Computed values

AMSET (on HSE06's bands) predicts that AlGe8As (space group R3m) (wavelength: 940, thickness: 800, diameter: 10, bias: 2.8, gap: HSE06, bands: hse06) has a mobility of electrons in the photodiode of 3054.1 cm²/(V s) and a mobility of holes in the photodiode of 2198.8 cm²/(V s).